Simulation summary

compound & symmetry & system & functional & result \\
\hline
AlIn$_{3}$As$_{4}$ & P$\bar{4}$3m, #215 & - & PBE & cell length a 6.056 Å; crystallographic density D$_{x}$ 5.018 g/cm³; average nearest-neighbor distance 2.567 Å; minimum first-shell coordination distance d$_{min}$ of Al 2.510 Å; d$_{max}$ from Al to its first coordination shell 2.510 Å \\
MnFePtNi & Pmmm, #47 & -1.2% biaxial strain in the (001) plane & LDA & cell length a 3.542 Å; b 3.551 Å; lattice parameter c 3.696 Å; crystallographic density D$_{x}$ 13.02 g/cm³; average nearest-neighbor distance 2.508 Å; minimum first-shell coordination distance d$_{min}$ of Pt 2.508 Å \\
AlB$_{6}$N$_{7}$ & Fmm2, #42 & at 4 GPa & r2SCAN+D3(BJ) & cell length a 6.019 Å; b 18.22 Å; lattice parameter c 4.424 Å; crystallographic density D$_{x}$ 2.600 g/cm³; average nearest-neighbor distance 1.456 Å; minimum first-shell coordination distance d$_{min}$ of Al 1.729 Å \\
Pt2GeSi & Pmn21 & - & PBEsol & cell length a 3.631 Å; b 5.705 Å; lattice parameter c 5.998 Å; crystallographic density D$_{x}$ 13.12 g/cm³; average nearest-neighbor distance 2.458 Å; minimum first-shell coordination distance d$_{min}$ of Ge 2.495 Å \\
NaBa$_{4}$Bi$_{3}$O & I4/mcm, #140 & - & PBEsol & cell length a 8.709 Å; lattice parameter c 16.95 Å; crystallographic density D$_{x}$ 6.278 g/cm³; average nearest-neighbor distance 2.887 Å; minimum first-shell coordination distance d$_{min}$ of Ba 2.545 Å; d$_{max}$ from Ba to its first coordination shell 2.545 Å \\
Ge$_{2}$BiSbS$_{5}$ & R3m, #160 & +1.5% uniaxial strain along [1-100] & rev-vdW-DF2 & cell length a 3.905 Å; lattice parameter c 48.70 Å; crystallographic density D$_{x}$ 4.980 g/cm³; average nearest-neighbor distance 2.640 Å; minimum first-shell coordination distance d$_{min}$ of Bi 2.702 Å; d$_{max}$ from Bi to its first coordination shell 3.006 Å \\
RbNb$_{2}$O$_{5}$ & Cmmm, #65 & -0.75% biaxial strain in the (001) plane & r2SCAN & cell length a 4.115 Å; b 12.43 Å; lattice parameter c 3.939 Å; crystallographic density D$_{x}$ 5.792 g/cm³; average nearest-neighbor distance 2.104 Å; minimum first-shell coordination distance d$_{min}$ of Nb 1.969 Å \\
Ga$_{2}$PAs & Pmn2$_{1}$, #31 & +2% biaxial strain in the (001) plane & r2SCAN & cell length a 4.012 Å; b 8.021 Å; lattice parameter c 5.453 Å; crystallographic density D$_{x}$ 4.644 g/cm³; average nearest-neighbor distance 2.398 Å; minimum first-shell coordination distance d$_{min}$ of Ga 2.379 Å \\
La$_{4}$HfZr$_{2}$O$_{12}$ & R$\bar{3}$, #148 & +1% uniaxial strain along [11-20] & PBEsol & cell length a 5.791 Å; lattice parameter c 26.27 Å; crystallographic density D$_{x}$ 7.189 g/cm³; average nearest-neighbor distance 2.133 Å; minimum first-shell coordination distance d$_{min}$ of O 2.044 Å; d$_{max}$ from O to its first coordination shell 2.439 Å \\
Y$_{3}$Sc$_{2}$AlN$_{6}$ & P3m1, #156 & -3% biaxial strain in the (0001) plane & PBE & cell length a 3.202 Å; lattice parameter c 16.27 Å; crystallographic density D$_{x}$ 5.378 g/cm³; average nearest-neighbor distance 2.268 Å; minimum first-shell coordination distance d$_{min}$ of Y 2.357 Å; d$_{max}$ from Y to its first coordination shell 2.366 Å \\
In$_{3}$GaSb$_{4}$ & P3m1, #156 & +3% biaxial strain in the (0001) plane & PBEsol & cell length a 4.663 Å; lattice parameter c 14.71 Å; crystallographic density D$_{x}$ 5.402 g/cm³; average nearest-neighbor distance 2.792 Å; minimum first-shell coordination distance d$_{min}$ of In 2.833 Å; d$_{max}$ from In to its first coordination shell 2.846 Å \\
WMoS$_{4}$ & R3m, #160 & +2.25% biaxial strain in the (0001) plane & PBE+D3(BJ) & cell length a 3.225 Å; lattice parameter c 35.67 Å; crystallographic density D$_{x}$ 6.325 g/cm³; average nearest-neighbor distance 2.419 Å; minimum first-shell coordination distance d$_{min}$ of S 2.415 Å; d$_{max}$ from S to its first coordination shell 2.422 Å \\